Simulation summary

[r2SCAN meta-GGA] BaZnIn3 [I4mm, No. 107], magnesium atom occupying a zinc lattice site (Mg_Zn), 1 in 5: density of states within about 0.4 eV of the Fermi energy = 0.353 states/eV per atom
[rev-vdW-DF2] La8Rh5Ag [I-4], Ir substituting for Rh (site 2 of 2), 1 in 10: density of states within about 0.4 eV of the Fermi energy = 0.610 states/eV per atom